Computed values

formula & system & theory & remark & result \\
\hline
zinc-blende Ge$_{0.5}$Si$_{0.5}$ & Cd$_{Si}$ defect, ordered model, q = -2, n$_{def}$ = 1×10²⁰ cm⁻³, without phonon-carrier scattering & r²SCAN + T-matrix and Boltzmann transport & this method missed its lab check on dopants that give free carriers; the real, disordered material conducts heat much less well & lattice contribution to the thermal conductivity at 200 K 55.6 W m-1 K-1; lattice contribution to the thermal conductivity at 400 K 33.1 W m-1 K-1; lattice contribution to the thermal conductivity at 600 K 25.2 W m-1 K-1 \\
rhombohedral LaAlO$_3$ & migration of the Cl$_{O}$–V$_{O}$ pair, path: the lowest for long-range travel, charge +3 & HSE06 & the pair may not be bound; an unconfirmed saddle; not checked against measurements & migration barrier 1.04 eV \\
tetragonal rutile SnO$_2$ & Zn$_{Sn}$ defect, total magnetic moment 2 μB for q = 0 and 1 μB for q = -1 & HSE06 & the same atoms are lower as another defect & (0/-) CTL above the VBM 0.99 eV; (0/-) CTL below the CBM 1.87 eV \\
a-In–Ga–Zn–O with cation ratio In:Ga:Zn = 3:1:2 & In atom (with a share of the trapped electrons; neighbours O at 2.12, 2.22 and 2.26 Å; nearest metal Zn at 3.05 Å; 1.47 Å from the defect) at an O vacancy with one H 2.8 Å away (charge -1; as H on metal; the missing O was bonded to 2 In, 1 Ga and 1 Zn; the metals nearest to the vacant site are In at 1.5 Å, In at 2.1 Å, Zn at 2.2 Å, Ga at 2.2 Å and Ga at 3.4 Å) & HSE06 ΔSCF on r²SCAN geometries & not checked against measurements; a learned potential made the glass; metals trap two of the electrons, and in HSE06 such forms are almost never as stable as charge +1; without the cell's charged background, about 0.2 eV higher per unit of positive charge & E$_B$(In 3d) − ⟨E$_B$(In 3d, defect-free film)⟩ -0.17 eV \\
hydroxylated α-cristobalite SiO$_2$(101) with 4.9 single silanols per nm² & reaction O-SiH3* + H2O2 → O-SiH2(OH)* + H2O (oxidant's insertion; following O-H* + SiH3(NiPr2) → O-SiH3* + HNiPr2; the grafted Si is bonded to one O of the surface), 1.63 nm² surface cell & transition-state theory on r²SCAN+rVV10 & not checked against measurements & log10 of the rate coefficient in s⁻¹ for crossing the barrier out of the adsorbed state at 100 °C 3.4; log10 of the rate coefficient in s⁻¹ for crossing the barrier out of the adsorbed state at 200 °C 5.1 \\
P-stacked heterobilayer of GaSe-structured AlS over PtS$_2$ with the AbC AbbA stacking sequence & anion positions in capital letters, lowest plane first, strained to remove the lattice mismatch & rev-vdW-DF2 with spin-orbit coupling & not checked against measurements & valence band edge vs. the vacuum level above the top surface (at 0.30 of the way along Γ→K) -5.946 eV; contribution of layer 1 from the bottom to the valence band maximum 72 %; contribution of layer 2 from the bottom to the valence band maximum 28 %; CBM with respect to the top-surface vacuum level (at 0.46 of the distance from Γ to M) -4.511 eV; share of the CBM partial charge density in layer 1 from the bottom 97 %; share of the CBM partial charge density in layer 2 from the bottom 3 % \\
Y-doped Σ13 (431)[$\bar{1}$11] symmetric tilt grain boundary in bcc Mo & substituted for the most compressed Mo atom, one solute atom per 1.01 nm² of grain boundary & r2SCAN & this method missed its lab check & ΔE$_{seg}$ (bulk Mo substitutional reference, negative = exothermic segregation) 0.35 eV \\
γ-InSe (R3m) with Zn on 6.25% of the In sites (1.1×10²¹ cm⁻³) & bulk layered crystal, periodic array of neutral dopants, site beside 3 Se and 1 In (in its layer's lower half, along z), at the undoped r2SCAN+rVV10 lattice, site symmetry 3m, no spin-orbit coupling & r²SCAN on r²SCAN+rVV10 geometries & the same calculation in HSE06 missed its lab check; another form is close in energy, and other methods may prefer it & increase in the optical absorption threshold energy 0.635 eV \\